Simulation summary

r2SCAN predicts that Co2 Cu1 Fe8 Ni1 Pd4 [I4/mmm] (remark: doubtful: it includes the strain energy of another functional's geometry) has a ΔH_mix relative to Fe4CoPd2Ni (P4/mmm) and Fe4CoPd2Cu (P4/mmm) of -2.065 meV/atom.